First-principles data

Within DFT (r2SCAN), ZrTaCN (space group P4/mmm) is found to have a net magnetic moment μ of 0.00 μ_B/atom.
Within DFT (r2SCAN), Sr4CaO5 (space group I4/m) is found to have a net magnetic moment μ of 0.00 μ_B/atom.
Within r2SCAN+rVV10, the Cs-Tl-Bi compound Cs4TlBi3 (space group Pmm2) is found to have a net magnetic moment μ of 0.00 μ_B/atom.
sodium thallide (space group P63/mmc) was studied in optB86b-vdW, where its net magnetic moment μ equals 0.00 μ_B/atom.
the rubidium telluride Rb2Te2 (space group P-62m) was studied in r2SCAN+rVV10, where its net magnetic moment μ equals 0.00 μ_B/atom.
the calcium cadmium arsenide Ca2CdAs2 (space group Cmc21) was studied in r2SCAN+rVV10, where its net magnetic moment μ equals 0.00 μ_B/atom.
Within HSEsol, BaMg7Cd16Se16S8 (space group Pm) is found to have a net magnetic moment μ of 0.00 μ_B/atom.
La24MgTi7O48 (space group Cm) was studied in hybrid DFT (HSE06) (remark: the magnetic order is undecided), where its net magnetic moment μ equals 0.07 μ_B/atom.
Within r2SCAN+rVV10, the yttrium aluminum carbide YAlC (space group Cmcm) is found to have a net magnetic moment μ of 0.00 μ_B/atom.
Within DFT (r2SCAN), the Ti-Ru-Al compound Ti7RuAl24 (space group P4/mmm) is found to have a net magnetic moment μ of 0.00 μ_B/atom.
Within DFT (r2SCAN), the niobium ruthenium boride Nb7Ru6B8 (space group P6/m) is found to have a net magnetic moment μ of 0.00 μ_B/atom.
IrPt8Ga7Sn8 (space group F-43m) was studied in DFT (r2SCAN), where its net magnetic moment μ equals 0.00 μ_B/atom.